| Compound | Symmetry | System | Functional | Result |
|---|---|---|---|---|
| BaRuF6 | R-3m | - | r²SCAN | mean atomic volume 14.5 A^3/atom |
| Cd2HgSe3 | Imm2 | - | r²SCAN | ΘD (elastic) 166.8 K |
| Li3MoO3H3 | R3 | - | PET-OMAD-S (machine-learned potential) | C44 29.48 GPa; Poisson's ratio (Voigt–Reuss–Hill average) 0.199; polycrystalline longitudinal sound velocity 5.733 km/s; S-wave velocity of the polycrystalline material 3.514 km/s; ΘD (elastic) 539.1 K |
| MgLaNi2Sb2 | P-3m1 | - | mBEEF | E_form -0.74 eV per atom |
| AuS2Cl | C2221 | uniaxial strain ε = -1% along [100] | TASK | directional harmonic mean hole mass ⟨1/mh*⟩⁻¹ 1.491 m₀ |
| K2ZrF6 | P-62m | lattice fixed to that of K2UF6 | mBEEF | calculated VBM–CBM gap 6.99 eV |
| VTi3Te8 | R-3m | - | rev-vdW-DF2 | mean atomic volume 27.0 A^3/atom |
| Sn13C | Imm2 | - | GGA-PBEsol | average DOS within approximately ±0.4 eV of the Fermi level 0.192 states/eV per atom |